niobium(111) (Im3̄m) on manganese telluride (0001) (P6₃/mmc)
functional: r²SCAN+rVV10 with HSE06 band edges
remark: this method failed a lab check: a barrier's change between two metals on one substrate
Schottky barrier to the conduction band: 0.98 eV
Schottky barrier to the valence band: 0.08 eV

(101̄1)-oriented Ti₅Si₃ contact on (001)-oriented silicon, with nitrogen substituted for silicon at the interface, incorporated dose: 1.69x10^14 at/cm2
functional: r2SCAN
remark: another sort of site lies lower; an idealized interface; this method failed its lab check
Schottky barrier height for electrons, φBn: 0.10 eV
ΦBp: 0.68 eV